compound; space group; system; method; remark; result
C₂₃H₁₂F₃NO₆Te₄; P1̄, triclinic; -; HSE06+D3(BJ); doubtful; electron effective mass m* 4.38 m_e
Si2GeC3; Cm; +1.6% biaxial strain in the (100) plane, other dimensions held; DFT (r2SCAN); -; "orientationally averaged effective hole mass (harmonic average) 0.595 m_e; average in-plane normal stress (+ tensile, − compressive) 8.772 GPa"